Simulation summary

Calculations on monoclinic ZrTeO5 (space group C2/c) (temperature: 600 K) with r2SCAN meta-GGA yield a median speed (heat carriers along the best direction) of 5.2 km/s and a median lifetime (heat carriers along the best direction) of 2.8 ps.